Crystal & Space group & System & Theory & Remark & Result \\
\hline
trigonal SrLaPt$_{2}$P$_{2}$ & P$\bar{3}$m1 & (0001) plane strained biaxially by +2% & r2SCAN & - & computed VBM–CBM gap 0.00 eV \\
rhombohedral Ca$_{4}$S$_{3}$ & R$\bar{3}$m & - & r2SCAN & - & formation enthalpy -2.09 eV per atom \\
MgBi2O6 & P-31m & - & PBEsol+D3 & - & bulk modulus 108 GPa \\
cubic TaNiCo$_{4}$ & F$\bar{4}$3m & constrained to the TaIrCo$_{4}$ lattice & HSE06 & doubtful: the cells may be in different spin or electronic states, so their differences needn't come from the stated change & total magnetic moment per atom 1.17 μB per atom \\